First-principles data

compound, case, functional, remark, change in work function on coating [eV]
clean Cu(111), "ordered monolayer of the phosphonic acid C6H7O3P (R-PO(OH)2 → RPO3H* + ½ H2, R = phenyl), 5.21 molecules/nm², 2 per cell", optB88-vdW on rev-vdW-DF2 geometries, this kind of calculation missed its lab check; such changes were mostly too negative; noisy by about 0.05 eV, -1.30